Computed values

## V6MnCo (Cmmm), +1.5% biaxial strain in the (010) plane, other dimensions held
HISS results
density of states N(E) averaged over approximately E_F ± 0.4 eV: 0.724 states/eV per atom

## LuPt2Ni (No. 123)
mTASK results
density of states N(E) averaged over approximately E_F ± 0.2 eV: 0.545 states/eV per atom
average Fermi velocity: 3.960 10⁵ m/s
spin polarization near E_F: -64.62 %
largest single-site spin moment (m_max): 0.563 Bohr magnetons

## CuAg3Al3 (No. 160)
DFT (PBEsol) results
average volume per atom: 15.5 Å3/atom

## Cr2Ru (Fd-3m)
LAK results
density of states N(E) averaged over approximately E_F ± 0.2 eV: 0.745 states/eV per atom

## MgZnS2 (No. 115), biaxially strained by +0.75% in the (001) plane
vdW-DF3-opt2 results
minimum optical phonon frequency ω_min at the Γ point (imaginary modes negative): 103.4 cm^-1

## Mg6RhPt5 (Cmmm), -1.5% uniaxial strain along [010]
DFT (PBEsol) results
average volume per atom: 15.2 Å3/atom

## InGa2 (No. 139)
DFT (PBEsol) results
formation enthalpy: 0.04 eV/atom

## Au2AgSn6 (C2/m)
r2SCAN meta-GGA results
formation enthalpy: 0.04 eV/atom

## CoNi2Sn (No. 123)
v2-sregTM results
density of states N(E) averaged over approximately E_F ± 0.2 eV: 0.495 states/eV per atom
average Fermi velocity: 2.440 10⁵ m/s
spin polarization near E_F: -50.97 %
largest single-site spin moment (m_max): 0.873 Bohr magnetons

## GaB2NAs2 (No. 156)
SevenNet-0 (machine-learned potential) results
incompressibility: 106 GPa

## hafnium titanate (No. 59)
DFT (PBEsol) results
theoretical band gap: 2.25 eV
experiment: HfTiO4 (orthorhombic, Pbcn): optical gap = 3.42 eV (film, as deposited, indirect allowed transition, XPS Hf:Ti 0.48:0.52, optical absorption)

## Sc4AgCu2Zn (No. 166)
HSE06 hybrid DFT results
second-order elastic constant C33: 158.7 GPa
second-order elastic constant C44: 39.40 GPa
ν_VRH: 0.281
polycrystalline longitudinal sound velocity: 5.145 km s⁻¹
isotropic aggregate V_S: 2.840 km s⁻¹
Debye temperature derived from elastic moduli: 356.1 K